{"compound": "monoclinic HfO2", "space_group": "P21/c", "system": "La on Hf's site next to interstitial Cu, charge +2", "method": "r2SCAN", "remark": "such values missed their lab check, which had only other elements; the frozen core may make Hf's shifts 10 to 20% too large", "ΔE_B(Hf 4f) w.r.t. perfect bulk (initial-state approx., 1 atom, 2.4 Å from defect center) [eV]": 0.45, "ΔE_B(Hf 4f) w.r.t. perfect bulk (initial-state approx., 1 atom, 2.7 Å from defect center) [eV]": 0.66, "ΔE_B(Hf 4f) w.r.t. perfect bulk (initial-state approx., 1 atom, 3.9 Å from defect center) [eV]": 0.52, "ΔE_B(Hf 4f) w.r.t. perfect bulk (initial-state approx., 1 atom, 4.2 Å from defect center) [eV]": 0.66}
{"compound": "amorphous oxide with a metal composition of In:Ga:Zn = 3:1:1", "system": "In atom (bonded to 5 O at 2.02 to 2.24 Å), non-defective cell, melt-quench realization 7", "method": "r2SCAN with semicore states", "remark": "such values missed their lab check, which had only other elements; a learned potential made the glass", "¹¹⁵In C_Q [MHz]": -368}
{"compound": "MoSi2(110) surface step SiI4(a) → SiI3(a) + I(a) (tetragonal phase, Mo/Si-terminated)", "method": "harmonic transition-state theory on RPBE//rev-vdW-DF2", "remark": "the barrier may be too low, as DFT didn't follow the whole path", "base-10 logarithm of the forward reaction rate constant in s⁻¹ at 200 °C": 9.5, "base-10 logarithm of the forward reaction rate constant in s⁻¹ at 300 °C": 10.0, "base-10 logarithm of the forward reaction rate constant in s⁻¹ at 400 °C": 10.4, "300 °C reverse rate constant per site at unit coverages, log10(k/s⁻¹)": 2.3, "log10 of the reaction probability per incident gas molecule at 300 °C": 0.0}
{"compound": "non-crystalline In-Zn oxide of metal composition In:Zn = 2:1", "system": "In atom (bonded to 4 O at 2.07 to 2.14 Å), non-defective cell, melt-quench realization 6", "method": "LAK on r2SCAN geometries", "remark": "such values missed their lab check, which had only other elements; a learned potential made the glass", "¹¹⁵In C_Q [MHz]": 171}
{"compound": "pristine Ag(111)", "system": "ordered monolayer of the carboxylic acid C12H25NO2 (R-COOH → RCOO* + ½ H2, R = 11-aminoundecyl), packing density 5.56 molecules/nm², 2 per supercell", "method": "BEEF-vdW on rev-vdW-DF2 geometries", "remark": "not checked against measurements", "energy change per molecule on reaction of the gas with the uncoated surface (negative if energy is released) [eV]": -0.61, "substrate work function before coating [eV]": 4.65}
{"compound": "AlN (aluminum nitride)", "system": "Zr–S defect pair (Zr_Al–S_N), charge -1, spin 1/2, about C1 symmetry, nucleus: Zr with 4 N at 2.13 to 2.50 Å and 1 S at 2.42 Å, part of the defect and with the most spin", "method": "HSE06", "remark": "not checked against measurements; the ground state is unsure", "quadrupole interaction constant eQV_zz/h for zirconium-91 [MHz]": 5.60, "nuclear quadrupole coupling asymmetry η": 0.56}
{"compound": "aqueous-phase scission of the silicon–germanium bond in SiH2(GeH3)-GeH3 (a molecular model for SiGe) by HF", "system": "1 further explicit water, etchant at 1 mol/L, associative path", "method": "PBE0-D3(BJ)/SMD//B3LYP-D4", "remark": "this method missed its lab check", "ΔG of the reactant complex vs. separated reactants (25 °C) [kJ mol⁻¹]": 25.8, "free energy of the adduct intermediate relative to the isolated reactants at 25 °C [kJ mol⁻¹]": 132.1, "ΔG_TS2 (Si-Ge breaking + H transfer, T = 25 °C, relative to the free reactants) [kJ mol⁻¹]": 139.1}
{"compound": "slab model of the monoclinic HfO2 (-111) surface (P21/c, free-standing, 6 cation layers)", "system": "unpassivated, 44 Å² cell containing 2 Lu_Hf and 1 oxygen vacancy, dopants in the second cation layer from the surface", "method": "r2SCAN on r2SCAN+rVV10 geometries", "remark": "not checked against measurements; includes a move of the O vacancy to the surface", "Lu solution energy with bixbyite Lu2O3 as source and monoclinic HfO2 as sink [eV per Lu]": 0.255, "Δ(E_vac,near − E_vac,far) on doping (faces near to and far from the dopants) [eV]": -0.81}
{"compound": "reaction Ni(CH2CHCH2)2(g) + 3 SiH3Cl(g) → NiSi2(s) + SiCl3CH2CHCH2(g) + CH3CHCH2(g) + 4 H2(g)", "method": "CCSD(T) with measured sublimation enthalpies and rev-vdW-DF2's formation energy of the solid", "reaction enthalpy ΔH at T = 298 K [eV]": -3.23}
{"compound": "elementary step cyclo[CH2CH2CH2CH2CH2CH]* → cyclo[CH2CH2CH2CH2CHCH]* + H* on the Ir(100) surface", "method": "rev-vdW-DF2", "d(C–H) at the transition state for the bond being cleaved [angstrom]": 1.48, "absolute value of the transition-state imaginary frequency, frozen slab [cm^-1]": 789, "net atomic Bader charges summed over the adsorbate in the transition state [e]": 0.05, "zero-point vibrational energy correction to the forward reaction barrier [eV]": -0.11}
{"compound": "trimethylsilylated α-cristobalite SiO2(101) (2.4 OSiMe3/nm², 2.4 OH/nm²)", "system": "N atom (in a molecule with no bond to the surface; bonded to C and N; accepting an H bond from O) of intact adsorbed 1,2,4-triazole, adsorbed at an areal density of 0.61/nm²", "method": "PBEsol ΔSCF on r2SCAN+rVV10 geometries", "remark": "not checked against measurements; one of several forms of this termination", "core-level N 1s binding-energy shift (relative to N bonded to C and N in gaseous triazole) [eV]": -0.93}
{"compound": "non-crystalline Ga-Zn oxide of metal composition Ga:Zn = 1:5", "system": "O atom (bonded to 1 Ga and 3 Zn at 1.93 to 2.07 Å), non-defective cell, melt-quench realization 6", "method": "r2SCAN with semicore states", "remark": "such values missed their lab check; a learned potential made the glass", "C_Q(¹⁷O) [MHz]": 2.42}
{"compound": "elementary step Rh(CH2CHCH2)(CO)2* → Rh(CO)2* + CH2CHCH2* on the Al/Rh termination of RhAl(110) in the presence of 15.8 preadsorbed Rh atoms/nm²", "system": "periodic surface cell of 1.01 square nanometres", "method": "RPBE//rev-vdW-DF2", "remark": "the saddle is mainly another motion than the bond's breaking; it binds differently on the clean surface", "difference in gas-referenced transition-state energy between the covered and clean surfaces (covered − clean) [eV]": 0.35}
{"compound": "pristine Pd(111)", "system": "surface Pd atom (bonded to 9 Pd, and to F of the adsorbate; level with the adsorbate-free surface's top heavy atom; one of 8 alike) beside reacted ClF3 (split into Cl (on Pd) and 3 × F (on Pd)), adsorbed at an areal density of 0.95/nm²", "method": "r2SCAN ΔSCF on r2SCAN+rVV10 geometries", "remark": "its lab check passed, but had no case like this; other products may be lower", "Pd 3d5/2 binding energy (referenced to the Fermi level, calibrated to one measured line) [eV]": 334.83, "Pd 3d5/2 CLS relative to the substrate component [eV]": -0.26, "initial-state contribution to the substrate-referenced palladium 3d5/2 binding-energy shift [eV]": -0.18, "final-state contribution to the Pd 3d5/2 core-level shift relative to the substrate peak [eV]": -0.08}
{"compound": "4H-silicon carbide", "system": "complex formed by the H interstitial and a vanadium atom occupying a Si lattice site, 4H polytype, charge +1, spin 1/2, on the quasi-cubic site of Si, about C1 symmetry, nucleus: V with 1 H at 1.85 Å, 4 C at 1.89 to 2.19 Å and 3 Si at 2.55 to 2.62 Å, part of the defect and with the most spin", "method": "PBEsol on HSE06 geometries", "remark": "transition-metal guests' couplings missed their lab check; the orbital term is left out, and may be large", "A_iso(⁵¹V) [MHz]": -87.7, "dipolar ⁵¹V hyperfine coupling T (A∥ = a_iso + 2T) [MHz]": -74.4}
{"compound": "ZnSe (F-43m) with P on 6.25% of the Se sites (1.4×10²¹ cm⁻³)", "system": "periodic array of neutral dopants, at the undoped r2SCAN lattice, no spin-orbit coupling", "method": "r2SCAN", "remark": "the same calculation in HSE06 missed its lab check", "doping-induced increase in optical bandgap [eV]": 0.344, "m*_opt (holes) [m_e]": 0.702, "unscreened plasma frequency [eV]": 1.64}
{"compound": "vitreous La2Si2O7", "system": "reaction Si-O + NH3 → Si-NH2 + H-O of one molecule with one Si-O bond, for cleavage of an individual 1.62 Å Si–O bond chosen for a low-lying transition state, target Si bearing 4 O, departing O shared by 1 Si and 2 La at 85° and 125° to that bond", "method": "PBE0-D3(BJ) on r2SCAN+rVV10 geometries", "remark": "barely checked against measurements; a learned potential made the glass; other bonds change too; probably about 0.2 eV too low, to judge by coupled cluster on molecules; the search is unsure in glasses with a metal; the highest of 3 saddles; includes the molecule's move from another atom, where it may react more easily; a higher saddle may lie on the way", "ΔE‡ relative to the molecule's lowest minimum beside the bond [eV]": 1.60}
{"compound": "otherwise bare Y2O3(111) slab in the bixbyite structure carrying 0.5 adsorbed HBr per nm²", "system": "in-plane supercell area: 1.94 nm2", "method": "r2SCAN+rVV10", "mean Bader charge before modification of surface Y bonded to 1 Br of the added atoms [e]": 2.18, "mean Bader charge of surface Y bonded to 1 added Br, after modification [e]": 2.21, "initial mean bond distance to back-bonded O neighbors, intact bonds, for surface Y that takes up 1 added Br [angstrom]": 2.231, "mean bond distance from surface Y carrying 1 added Br to its back-bonded O neighbors, intact bonds, after modification [angstrom]": 2.263}
{"compound": "N_O substitutional defect near the SiO2/GaN interface, polar-face model", "system": "2.6 Å into the amorphous SiO2 from interface 2, the N face, (000-1), of GaN against SiO2, at a site bonded to 2 Si, Fermi level at the VBM of GaN, against N2 molecules and O2 molecules", "method": "HSE06", "remark": "one site in one model; includes a wider rearrangement of the stack; not checked against measurements", "E_form(q = +3) [eV]": 2.65}
{"compound": "TiB2 (titanium diboride)", "space_group": "No. 191", "system": "added Ir atom, on a B site, having kicked out the B atom", "method": "r2SCAN", "QTAIM atomic charge q(Ir) [e]": -1.61, "atomic magnetic moment of iridium [μ_B]": 0, "relaxation volume ΔV_rel [Å³]": 26.7, "closest Ir-B contact [angstrom]": 1.97, "closest Ir-Ti contact [angstrom]": 2.49}
{"compound": "bare Mo(110) surface", "system": "band of the rock of CH3 bonded to N (the highest in wavenumber of 4 such; one mode per cell) at the reacting site after the step SiMe3(NMe2) → SiMe3* + NMe2*, slab model with a cell area of 1.1 nm²", "method": "r2SCAN+rVV10", "remark": "the product may have lower forms", "relative weight of the specified vibration in the band [%]": 75}
{"compound": "Cl-decorated regular C-C bond near the interface of SiO2 on polar 4H-SiC faces, model 4", "system": "distance from interface 1 1.1 Å, within 4H-SiC, (0001) Si-face in contact with SiO2", "method": "TASK", "remark": "one site in one model; the passivant doesn't stay bonded at the defect; the defect moves or rebonds away from this site; its depth differs with its charge; the same calculation in HSE06 missed its lab check", "E(+1/-1) − E_V in terms of the 4H-SiC valence band edge [eV]": 0.93}
{"compound": "Ge(100)-(2×1), with one SH and one H on each dimer, and every SH on the same side of the row", "system": "recoil ejection of GeH from the surface, kick along the outward normal to the group GeH as a whole, which has 3 Ge-Ge bonds to the surface and whose Ge lies 2.34 Å below the highest atom, 1.28 nm² cell at 0 K", "method": "r2SCAN", "average Ge-Ge bond length to the surface before the kick [angstrom]": 2.47, "d(Ge-H) within the group, prior to the kick [angstrom]": 1.54, "total Bader charge of the group before recoil [e]": 0.05}
{"compound": "wet-etch cleavage of the Ge–O bond of Ge(GeH3)(OH)2–OGeH3 (Ge native-oxide cluster model) by OH⁻(aq)", "system": "3 additional explicit water molecules, 1 M etchant, associative mechanism", "method": "r2SCAN-D4/SMD//B3LYP-D4", "remark": "this method missed its lab check; the change with temperature is unreliable", "log10 of the reaction rate per bond in 1/s from the Eyring equation at 80 °C with 1 M etchant": 7.0}